* zinc-blende GaAs, Ga antisite on the As site, charge -1, spin 1/2, about C3v symmetry, nucleus: As with 4 Ga at 2.45 Å, 7.96 Å from the atom with the most spin, mean of 3 alike: DD-PBE0 on HSE06 geometries (remark: the isotropic part lacks core polarization) isotropic hyperfine coupling to arsenic-75 4.00 MHz, ⁷⁵As anisotropic HFCC (A∥ − A_iso)/2 3.50 MHz